Formula & Case & Functional & Remark & Result \\
\hline
α-cristobalite SiO2(101) with 4.9 single silanols per nm² & O atom (bonded to V; accepting an H bond from O) of intact adsorbed VOCl3, coverage 0.61 per nm² & r2SCAN ΔSCF on r2SCAN+rVV10 geometries & its lab check passed, but had no case like this & O 1s binding energy (referenced to the vacuum level of the adsorbate-free surface, calibrated to one measured line) 537.57 eV; EB(O 1s) − EB(substrate O 1s) -0.40 eV; initial-state O 1s chemical shift referenced to the substrate signal 1.18 eV; final-state contribution to the O 1s core-level shift relative to the substrate peak -1.58 eV \\
bare TiN(100) & O atom (in C5H2F5O2; bonded to C, and to Ti of the surface; accepting an H bond from O) of reacted hexafluoroacetylacetone (enol) (split into C5H2F5O2 (on Ti) and F (on Ti)), coverage 0.86 per nm² & r2SCAN ΔSCF on r2SCAN+rVV10 geometries & its lab check passed, but had no case like this; other products may be lower & O 1s binding energy (referenced to the Fermi level, calibrated to one measured line) 532.05 eV \\
bare (111) surface of cubic bixbyite In₂O₃ & O atom (in C5H7O2; bonded to C, and to In of the surface; one of 2 alike) of reacted acetylacetone (enol) (split into C5H7O2 (on In) and H (on O)), adsorbed at an areal density of 0.56/nm² & PBEsol ΔSCF on r2SCAN+rVV10 geometries & other products may be lower & O 1s binding energy (referenced to the vacuum level of the adsorbate-free surface, calibrated to one measured line) 536.76 eV; EB(O 1s) − EB(substrate O 1s) 1.65 eV \\
hydroxylated (-111) surface of monoclinic HfO₂ with 2.3 terminal and 2.3 bridging OH groups per nm² & surface O atom (bonded to 2 Hf; 0.7 Å below the adsorbate-free surface's top heavy atom) beside the adsorbed product of the step O-H* + (O)2Hf(NEtMe)2* → (O)3Hf(NEtMe)* + HNEtMe (earlier: Hf(NEtMe)4 binds at O-H and loses NEtMe as HNEtMe, then the grafted group loses NEtMe as HNEtMe to another O-H), adsorbed at an areal density of 0.76/nm² & HSE06 ΔSCF on r2SCAN+rVV10 geometries & its lab check passed, but had no case like this; the product may have lower forms & O 1s binding energy (referenced to the vacuum level of the adsorbate-free surface, calibrated to one measured line) 534.30 eV; EB(O 1s) − EB(substrate O 1s) -0.90 eV \\
amorphous Al₂O₃ surface with OH at an areal density of 7.2 nm⁻² & surface O atom (bonded to 2 Al, and to C of the adsorbate; 0.9 Å below the adsorbate-free surface's top heavy atom) beside reacted CH2 (turned into CH3 (with H from the slab, on O)), adsorbed at an areal density of 0.90/nm² & r2SCAN ΔSCF on r2SCAN+rVV10 geometries & one small patch, and a learned potential made the glass; the surface is metastable, as it has a lower form; other products may be lower & O 1s binding energy (referenced to the vacuum level of the adsorbate-free surface, calibrated to one measured line) 537.64 eV; EB(O 1s) − EB(substrate O 1s) 1.61 eV; initial-state O 1s chemical shift referenced to the substrate signal 1.05 eV; final-state contribution to the O 1s core-level shift relative to the substrate peak 0.56 eV \\
gaseous hydrogen peroxide (H2O2) & O atom (bonded to H and O; one of 2 alike), isolated molecule & HSE06 ΔSCF on r2SCAN+rVV10 geometries & - & O 1s core-electron binding energy (CEBE) relative to vacuum after calibration to a single measured line 540.89 eV; O 1s chemical shift referenced to the oxygen atom bonded to 2 H in the free H₂O molecule 0.99 eV \\
bare Ir(111) & O atom (bonded to H, and to 2 Ir of the surface) of intact adsorbed OH, coverage 0.98 per nm² & PBEsol ΔSCF on r2SCAN+rVV10 geometries & - & O 1s binding energy (referenced to the Fermi level, calibrated to one measured line) 530.86 eV \\
bare (110)-oriented molybdenum surface & O atom (in CH3O; bonded to C, and to 3 Mo of the surface) of reacted Si(nPr)(OMe)3 (split into C5H13O2Si (on Mo) and CH3O (on Mo)), adsorbed at an areal density of 0.65/nm² & r2SCAN ΔSCF on r2SCAN+rVV10 geometries & its lab check passed, but had no case like this; other products may be lower & O 1s binding energy (referenced to the Fermi level, calibrated to one measured line) 532.08 eV \\
Ti₃AlC(001)/a-HfO₂/Ti₃AlC(001) stack & O atom (bonded to 1 Al at 1.85 Å and 2 Hf at 2.03 to 2.73 Å; 2.0 Å into the amorphous HfO2 from the electrode's outer plane) in a stack & LAK ΔSCF on r2SCAN geometries & atoms' shifts narrowly missed their lab check; one small model of the interface; the stack's own moments are left out; the oxide's binding energies are probably too high & O 1s binding energy relative to the Fermi level, calibrated to one measured line 530.17 eV \\
clean Si(100)-p(2×2) surface with asymmetric dimers & O atom (in C5MoO5; bonded to C; O-C 1.14 Å) of reacted Mo(CO)6 (split into C5MoO5 (on Si) and CO (on Si)), adsorbed at an areal density of 0.85/nm² & r2SCAN ΔSCF on r2SCAN+rVV10 geometries & its lab check passed, but had no case like this; other products may be lower; less sure, as electrons probably drifted into a level that the hole pulls down & O 1s binding energy (referenced to the vacuum level of the adsorbate-free surface, calibrated to one measured line) 538.68 eV \\
bare (0001)-oriented cobalt surface & O atom (in ClMoO2; bonded to Mo) of reacted MoO2Cl2 (split into ClMoO2 (on Co) and Cl (on Co)), adsorbed at an areal density of 1.19/nm² & r2SCAN ΔSCF on r2SCAN+rVV10 geometries & its lab check passed, but had no case like this; other products may be lower & O 1s binding energy (referenced to the Fermi level, calibrated to one measured line) 529.75 eV \\
m-phase ZrO₂(010) film between TiN(001) contacts with 5.5 added oxygen atoms per square nanometer & O atom (bonded to 1 Ti at 1.85 Å and 2 Zr at 2.11 to 2.29 Å; 1.1 Å from the defect's centre; 2.0 Å into the monoclinic ZrO2(010) from the electrode's outer plane) at an O vacancy (2.0 Å into the monoclinic ZrO2(010) from the electrode's outer plane) in a stack & r2SCAN ΔSCF & atoms' shifts narrowly missed their lab check; one small model of the interface; includes a wider rearrangement of the stack; atoms move off their sites; the defect has rebonded away from its first site; the oxide's binding energies are probably too high & O 1s binding energy relative to the Fermi level, calibrated to one measured line 530.08 eV \\
(-111)-oriented monoclinic ZrO₂ after surface hydroxylation (4.5 × 10¹⁴ OH/cm² in bridging sites) & O atom (bonded to Ru; accepting an H bond from O; one of 2 alike) of intact adsorbed RuO4, adsorbed at an areal density of 0.75/nm² & r2SCAN ΔSCF on r2SCAN+rVV10 geometries & its lab check passed, but had no case like this; a bond of the surface opens; less sure, as electrons probably drifted into a level that the hole pulls down & O 1s binding energy (referenced to the vacuum level of the adsorbate-free surface, calibrated to one measured line) 535.72 eV; EB(O 1s) − EB(substrate O 1s) 1.06 eV; final-state contribution to the O 1s core-level shift relative to the substrate peak -1.12 eV \\
bare amorphous InGaZnO4 & O atom (bonded to H and C, and to Zn of the surface; donating an H bond to O) of intact adsorbed EtOH, coverage 0.86 per nm² & HSE06 ΔSCF on r2SCAN+rVV10 geometries & its lab check passed, but had no case like this; one small patch, and a learned potential made the glass & O 1s binding energy (referenced to the vacuum level of the adsorbate-free surface, calibrated to one measured line) 538.95 eV; EB(O 1s) − EB(substrate O 1s) 2.90 eV \\
Ru(0001)-(2×2) with 0.25 ML of O in hcp sites & surface O atom (bonded to 3 Ru, and to Ti of the adsorbate; 0.4 Å above the adsorbate-free surface's top heavy atom; one of 2 alike) beside the adsorbed product of the step TiCl4 → TiCl3* + Cl*, adsorbed at an areal density of 0.99/nm² & RPBE ΔSCF on r2SCAN+rVV10 geometries & its lab check passed, but had no case like this; the product may have lower forms & O 1s binding energy (referenced to the Fermi level, calibrated to one measured line) 530.24 eV \\
hydroxylated wurtzite ZnO(0001) surface with 5.6 OH per nm² in bridge sites & surface O atom (bonded to H and Zn, and to In of the adsorbate; donating an H bond to O; 0.6 Å above the adsorbate-free surface's top heavy atom; one of 2 alike) beside reacted InMe3 (split into C2H6In (on O) and CH3 (on Zn)), adsorbed at an areal density of 0.92/nm² & HSE06 ΔSCF on r2SCAN+rVV10 geometries & its lab check passed, but had no case like this; the slab has an unscreened polarization field; the slab's own field lowers the top's lines by roughly 0.2 eV against the substrate's; other products may be lower & O 1s binding energy (referenced to the vacuum level of the adsorbate-free surface, calibrated to one measured line) 534.14 eV; EB(O 1s) − EB(substrate O 1s) 1.03 eV \\
hydroxylated h-La₂O₃(0001) with 10.0 OH nm⁻² & surface O atom (bonded to H and 3 La; 0.3 Å below the surface's top heavy atom; one of 10 alike) & HSE06 ΔSCF on r2SCAN+rVV10 geometries & its lab check passed, but had no case like this; one of several forms of this termination; the surface is metastable, as it has a lower form; a little less sure, as it converged slowly & O 1s core-electron binding energy (CEBE) relative to vacuum after calibration to a single measured line 534.62 eV \\
pristine rutile TiO₂(110) & surface O atom (bonded to 2 Ti, and to Mo of the adsorbate; level with the adsorbate-free surface's top heavy atom; one of 2 alike) beside the adsorbed product of the step MoO2Cl2 → MoO2Cl* + Cl*, adsorbed at an areal density of 0.87/nm² & PBEsol ΔSCF on r2SCAN+rVV10 geometries & its lab check passed, but had no case like this; the product may have lower forms & O 1s binding energy (referenced to the vacuum level of the adsorbate-free surface, calibrated to one measured line) 536.05 eV; EB(O 1s) − EB(substrate O 1s) -0.06 eV \\
4H-SiC(0001) surface whose top silicon atoms each carry one chemisorbed OH & surface O atom (bonded to Si, and to Hf of the adsorbate; 0.1 Å above the adsorbate-free surface's top heavy atom) beside reacted Hf(NMe2)4 (turned into C8H25HfN4 (with H from the slab, on O)), adsorbed at an areal density of 1.02/nm² & r2SCAN ΔSCF on r2SCAN+rVV10 geometries & its lab check passed, but had no case like this; an idealized termination; other products may be lower & O 1s binding energy (referenced to the vacuum level of the adsorbate-free surface, calibrated to one measured line) 534.72 eV \\
SiO₂/Si(110) structure after nitridation & mean line of the regular O atoms inside the amorphous SiO2 in a stack & r2SCAN ΔSCF on HSE06 geometries & one small model of the interface & B.E. of the O 1s photoelectron line w.r.t. Ev of Si, after calibration to one measured line 532.32 eV \\
orthorhombic HfO₂(100) film on an amorphous SiO₂ substrate & mean line of the regular O atoms inside the amorphous SiO2 in a stack & PBEsol ΔSCF on HSE06 geometries & one small model of the interface; includes this model's interface dipole & core-level O 1s binding energy (from the valence band maximum of orthorhombic HfO2, calibrated to one measured line) 530.27 eV \\
TiN(111)/Hf₀.₅Zr₀.₅O₂ (orthorhombic)/TiN(111) + 5.6 O/nm² & O atom (bonded to 3 Ti at 2.09 to 2.40 Å and 2 Zr at 2.21 to 2.28 Å; 1.4 Å outside the electrode's outer plane that the polarization points away from) in a stack & LAK ΔSCF on r2SCAN geometries & atoms' shifts narrowly missed their lab check; one small model of the interface; the oxide has a head-to-head domain wall; the oxide's binding energies are probably too high & O 1s binding energy relative to the Fermi level, calibrated to one measured line 531.30 eV \\